Computed values

Rh3CuGa4 (C2/m), Ir substituting for Rh (12-fold site), 1 in 12
functional: HSE06
density of states within about 0.4 eV of the Fermi level: 0.201 states/eV per atom

intermetallic CaPtAl (Pbcm), neutral Pt on the Ca site (Pt_Ca), supercell of 24 atoms
functional: r²SCAN
density of states within about 0.4 eV of the Fermi level: 0.408 states/eV per atom

intermetallic Y₆PdBi₂ (P31m)
functional: PBEsol
density of states within about 0.4 eV of the Fermi level: 1.232 states/eV per atom

YbAg₂Si₂ (ytterbium silver silicide) (I4/mmm)
functional: HSE12s
density of states within about 0.4 eV of the Fermi level: 0.262 states/eV per atom

Ge1 Sb2 Ti5 (C2/c), In substituting for Ge (In_Ge), sublattice concentration 1/4
functional: r²SCAN
density of states within about 0.4 eV of the Fermi level: 0.820 states/eV per atom

intermetallic MoAl₅ (P6₃22)
functional: TM
density of states within about 0.4 eV of the Fermi level: 0.199 states/eV per atom

intermetallic Ni₄AuAl₃ (P4/mmm)
functional: r²SCAN
density of states within about 0.4 eV of the Fermi level: 0.467 states/eV per atom

Ba2ZnAl7 (P-4m2)
functional: optPBE-vdW
density of states within about 0.4 eV of the Fermi level: 0.311 states/eV per atom

Y₂BiO₂ (yttrium bismuth oxide) (I4/mmm), Zr substituting for Y (Zr_Y), sublattice concentration 1/10
functional: r²SCAN
density of states within about 0.4 eV of the Fermi level: 0.125 states/eV per atom

Nb3Ru (P4/mmm)
functional: r²SCAN+D3(BJ)
density of states within about 0.4 eV of the Fermi level: 0.568 states/eV per atom

LaFeAl4 (Pmma), Zn substituting for Al (next to 6 Al, 2 Fe and 4 La), 1 in 16
functional: HSE06
density of states within about 0.4 eV of the Fermi level: 0.414 states/eV per atom

fluorite-type CoSi2 (Fm-3m)
functional: HISS
density of states within about 0.4 eV of the Fermi level: 0.247 states/eV per atom